formula  space group  system  method  remark  result
ordered Mg0.2Zn0.8S0.6Se0.4  R3m, rhombohedral  -  PET-OMAD-S (machine-learned potential)  -  lowest zone-center optical phonon frequency (negative if imaginary) 38.33 1/cm; orientation-averaged phonon thermal conductivity at 300 K 10.73 W m-1 K-1; 300 K lattice thermal conductivity (LTC) transverse to the c axis 12.26 W m-1 K-1; orientation-averaged phonon thermal conductivity at 300 K for isotopically pure material 11.34 W m-1 K-1
AlCTa2 MAX phase  P63/mmc, hexagonal  under biaxial strain of -1.2% in the (10-10) plane  HSE  without LO-TO splitting  highest Γ-point phonon frequency 713 1/cm